Computed values

When BiIn2LaTe2S2 in #10 is calculated with r2SCAN+SOC (remark: doubtful: the cell and its end members may not have kept one structure), the E_mix (ref. LaIn2BiTe4 and LaIn2BiS4, both P2/m) is 15.07 meV atom⁻¹. When BiIn2LaTe3S in #6 is calculated with PET-OMat-S (machine-learned potential) (remark: doubtful: the cell and its end members may not have kept one structure), the E_mix (ref. LaIn2BiTe4 and LaIn2BiS4, both P2/m) is 26.22 meV atom⁻¹.